With rev-vdW-DF2, we obtain for the neutral point defect Ta_i in trigonal TaWSe2Te2 (P3m1) (simulation box of 24 atoms) (remark: doubtful: the cells may differ in a second way, such as a distortion that only some of them made, so their differences needn't come from the stated change) a density of states within about 0.4 eV of the Fermi level of 0.467 states/eV per atom.
With DFT (PBEsol), we obtain for PtPdSi (Amm2) a density of states within about 0.4 eV of the Fermi level of 0.208 states/eV per atom.
Calculations on W2MoSi4Ge2 (C2) with DFT (PBE) yield a volume of 14.2 Å³ per atom.
Calculations on monoclinic ordered CuHf0.5Zr1.5 (Cm) with DFT (PBEsol) yield a volume of 18.6 Å³ per atom.
Calculations on the point defect Br_S in orthorhombic CdZnSeS (I2_12_12_1) (1/8 substitution) with PET-OMAD-S+D3(BJ) (machine-learned potential) yield a substitution energy of 0.60 eV.
Calculations on the (001) facet of orthorhombic lithium bismuth antimonide (Li9Bi2Sb) (Immm) (21.0 Å thin film) with DFT (r2SCAN) yield an electron affinity of 3.06 eV.
With PET-MAD-S 1.6 (machine-learned potential), we obtain for orthorhombic Nb2VSn intermetallic (Ama2) a shear modulus (Hill average) of 50.07 GPa, a Young's modulus (Hill average) of 134.3 GPa, a highest zone-centre vibration of the computed cell of 236.3 cm⁻¹, an energy of mixing from V3Sn and Nb3Sn in the Pm-3n structure of 34.14 meV/atom, a Poisson's ratio (Hill average) of 0.342 and a longitudinal speed of sound in a polycrystal of 4.967 km/s.
With DFT (PBE), we obtain for the point defect K_Cs in hexagonal cesium manganese iodide (CsMnI3) (P6_3/mmc) (1/6 substitution) a net spin moment of the cell of 0.000 μB and a largest spin moment on one atom of 4.323 μB.
With DFT (r2SCAN), we obtain for the (110) facet of tetragonal ordered Ti0.5Zr0.5N (P4/mmm) (8.8 Å thin film) a density of states within about 0.2 eV of the Fermi level of 0.422 states/eV per atom.
Calculations on monoclinic titanium vanadium carbide (Ti5VC6) (C2/m) with DFT (PBEsol) yield a shortest distance between two atoms of 2.102 Å.
With PBE+D3, we obtain for monoclinic Si6C3Sn2Ge (Cm) (remark: doubtful: it includes the strain energy of another functional's geometry) an energy of mixing from Si2CSn and Si2CGe in the R3m structure of -3.572 meV/atom.
With SevenNet-0 (machine-learned potential), we obtain for the neutral point defect Al_Ni (14-fold site) in tetragonal IrCo2Ni3Al6 intermetallic (I4/mmm) (24-atom host supercell, chemical potentials taken from the elemental phases) a formation energy of 0.70 eV.
Calculations on the neutral point defect Ge_Sn in trigonal GeSiCSn (P3m1) (simulation box of 36 atoms) with DFT-LDA yield a density of states within about 0.4 eV of the Fermi level of 0.073 states/eV per atom.
With r2SCAN+rVV10, we obtain for orthorhombic sodium magnesium fluoride (NaMgF3) (Pnma) a computed smallest direct gap of 8.067 eV.
With DFT (PBEsol), we obtain for the (11-20) facet of rhombohedral nickel cobalt oxide (NiCoO2) (R-3m) (5.6 Å thin film) a surface energy of 1.49 J/m².
Calculations on PtCuSn2 (P-3m1) with PET-MAD-S 1.6 (machine-learned potential) yield a formation energy of -0.31 eV per atom.